Calculated properties

[r2SCAN] Sr2AlO3H (I4mm), (110) in-plane biaxial strain of -1.5%: lattice constant a = 3.736 Å, lattice constant c = 12.65 Å, density = 4.728 g/cm³, mean distance to the nearest neighbour = 2.109 Å, shortest distance from Sr to its first shell of neighbours = 2.465 Å, longest distance from Sr to its first shell of neighbours = 2.693 Å